Simulation summary

ordered CdTe₀.₂S₀.₈ (No. 119) by HSE06 + SOC -> intrinsic Seebeck coefficient at 900 K -414 μV K⁻¹
Zn₂SnSiAs₄ (No. 121) by HSE06 + SOC -> intrinsic Seebeck coefficient at 600 K -299 μV K⁻¹, intrinsic Seebeck coefficient at 900 K -202 μV K⁻¹
MgCd₂O₃ (No. 9) by r2SCAN + SOC (remark: The undoped crystal's own electrons and holes change the coefficient by 10 μV/K or more up to 10¹⁸ per cm³ at 900 K, and the second set's often at heavier doping and lower temperature too. Those values hang on the gap, and on giving electrons and holes the same relaxation time. r2SCAN usually makes a gap too narrow. HSE06 gives these bands a gap of 2.01 eV) -> intrinsic Seebeck coefficient at 600 K -751 μV K⁻¹, intrinsic Seebeck coefficient at 900 K -501 μV K⁻¹
NbNiTe5 (Cmcm) by r2SCAN + SOC (remark: The undoped crystal's own electrons and holes change the coefficient by 10 μV/K or more up to 10²¹ per cm³ at 300 K, up to 10²¹ at 600 K and up to 10²¹ at 900 K, and the second set's often at heavier doping and lower temperature too. Those values, of which some even have their sign reversed, hang on the overlap, and on giving electrons and holes the same relaxation time. r2SCAN can close a real gap. HSE06 gives these bands no gap) -> intrinsic Seebeck coefficient along the c axis at 300 K -8 μV K⁻¹, intrinsic Seebeck coefficient along the c axis at 600 K -17 μV K⁻¹, intrinsic Seebeck coefficient along the c axis at 900 K -31 μV K⁻¹